When Pb5Se4Te (space group R-3m) (at 2 GPa) is calculated with DFT-HSE06, the calculated bandgap is 0.72 eV. We ran B1WC on rhombohedral Cs4ZnSb2 (space group R-3m) and found that its calculated bandgap is 1.70 eV. We ran DFT-HSE06 on tetragonal LaHgPO (space group P4/nmm) and found that its calculated bandgap is 1.01 eV. When rhombohedral BTO (+1.5% uniaxial strain along [11-20]) is calculated with DFT (LDA), the calculated bandgap is 2.13 eV. As measured, unstrained BaTiO3 (tetragonal perovskite) has a band gap of 3.2 eV (approximate value).